First-principles data

formula; space group; case; functional; largest lasting magnetic moment of any d shell in the paramagnetic regime [μB]; largest instantaneous d-electron local moment [μB]; mass enhancement m*/m
Ti3Cu4; I4/mmm; -1% biaxial strain in the (001) plane; PBEsol+DMFT; 0.381; 1.700; 1.325